First-principles data

## YTlTe2 in R-3m
r2SCAN+SOC results
SOC-induced valence-band spin splitting: 0.00 meV
linear spin-splitting coefficient for holes: 0.00 eV Å
SOC-induced conduction-band spin splitting: 0.00 meV
coefficient α of the linear-in-k spin splitting in the conduction band: 0.00 eV Å

## Hf3Cu2Tl2Se8 in C2/m
r2SCAN+SOC results
SOC-induced valence-band spin splitting: 0.00 meV
linear spin-splitting coefficient for holes: 0.00 eV Å
SOC-induced conduction-band spin splitting: 0.00 meV
coefficient α of the linear-in-k spin splitting in the conduction band: 0.00 eV Å

## AgAcS2 in P-421m
r2SCAN+SOC results
SOC-induced valence-band spin splitting: 0.00 meV
SOC-induced conduction-band spin splitting: 0.00 meV
coefficient α of the linear-in-k spin splitting in the conduction band: 0.07 eV Å

## TlK2Rb3F6 in C2/m
r2SCAN+SOC results
SOC-induced valence-band spin splitting: 0.00 meV
linear spin-splitting coefficient for holes: 0.00 eV Å
SOC-induced conduction-band spin splitting: 0.00 meV
coefficient α of the linear-in-k spin splitting in the conduction band: 0.00 eV Å

## UCs6S6 in R-3
r2SCAN+SOC results
SOC-induced valence-band spin splitting: 0.00 meV
linear spin-splitting coefficient for holes: 0.00 eV Å
SOC-induced conduction-band spin splitting: 0.00 meV
coefficient α of the linear-in-k spin splitting in the conduction band: 0.00 eV Å

## ordered SrZr0.2Ti0.8O3 in R-3m
r2SCAN+SOC results
SOC-induced valence-band spin splitting: 0.00 meV
linear spin-splitting coefficient for holes: 0.00 eV Å
SOC-induced conduction-band spin splitting: 0.00 meV
coefficient α of the linear-in-k spin splitting in the conduction band: 0.00 eV Å

## YAlCO in R-3m
r2SCAN+SOC results
SOC-induced valence-band spin splitting: 0.00 meV
linear spin-splitting coefficient for holes: 0.00 eV Å
SOC-induced conduction-band spin splitting: 0.00 meV
coefficient α of the linear-in-k spin splitting in the conduction band: 0.00 eV Å

## AlZnLa3S7 in P63
r2SCAN+SOC results
SOC-induced valence-band spin splitting: 28 meV
linear spin-splitting coefficient for holes: 0.33 eV Å
SOC-induced conduction-band spin splitting: 0.00 meV